r2SCAN+D3(BJ) run on GaSeF (space group Pnnm) finished: hole conductivity effective mass (directional harmonic mean) = 0.830 mₑ